Computed values

(101) surface of α-cristobalite SiO<sub>2</sub> with 4.9 Q³ silanols per nm², reaction O-SiH2Me* + H2O → O-SiHMe(OH)* + H2 (co-reactant's ligand exchange; following O-H* + SiH3Me → O-SiH2Me* + H2; the grafted Si is bonded to one O of the surface), lateral cell size 1.63 nm² | r²SCAN+rVV10 | ε<sub>HOMO</sub> of the product slab relative to the vacuum level after removal of any volatile product: -7.84 eV | lowest unoccupied energy level of the product slab with respect to vacuum, without any gaseous by-product: -1.41 eV | shift in the cell's dipole toward the vacuum after the step and purge of any gaseous product, referenced to the pre-step surface: 0.02 e Å
H-terminated Si<sub>0.5</sub>Ge<sub>0.5</sub>(100)-(2×1) with one H per dimer atom, etch step (*Ge)(*Si)(*SiH)GeH + HCl(g) → (*Si)(*SiH)GeHCl + *GeH (HCl breaking the Ge-Ge back bond), bond cleavage at the Ge initially bound to H (1.54 Å), Si (2.40 Å), Si (2.46 Å) and Ge (2.44 Å), the broken bond being 2.44 Å long, 1.22 nm² cell | r²SCAN+rVV10 (remark: its k-points omit Γ, so the gap may be too wide; one random arrangement of the alloy) | highest occupied level of the slab relative to the vacuum level before reaction: -5.06 eV | LUMO level of the slab before the etch step (E<sub>vac</sub> = 0): -3.38 eV | position of the slab's highest occupied electronic level after the step and loss of any gaseous product (vacuum level set to zero): -5.39 eV | vacuum-aligned lowest unoccupied level of the product slab, free of gaseous products: -3.62 eV
α-Al<sub>2</sub>O<sub>3</sub>(0001) hydroxylated to 15.3 bridging OH/nm², reaction O-H* + B(NMe2)3 → O-B(NMe2)2* + HNMe2 (first ligand exchange), lateral cell size 1.37 nm² | r²SCAN+rVV10 | ε<sub>HOMO</sub> of the product slab relative to the vacuum level after removal of any volatile product: -5.02 eV | lowest unoccupied energy level of the product slab with respect to vacuum, without any gaseous by-product: -0.66 eV | shift in the cell's dipole toward the vacuum after the step and purge of any gaseous product, referenced to the pre-step surface: -0.06 e Å
slab of Si(110) whose top-layer atoms are each capped with one H, etch step (*Si)Si(OH)3 + H2O(g) + H2O(g) → *SiH + H2O(g) + Si(OH)4(g) (H2O breaking the last Si-Si back bond, with a second H2O as the proton's relay; once the site has reacted with 2 H2O), 1.25 nm² slab model | r²SCAN+rVV10 (remark: its k-points omit Γ, so the gap may be too wide; may include the relief of strain in an etched pit) | position of the slab's highest occupied electronic level after the step and loss of any gaseous product (vacuum level set to zero): -5.35 eV | vacuum-aligned lowest unoccupied level of the product slab, free of gaseous products: -3.23 eV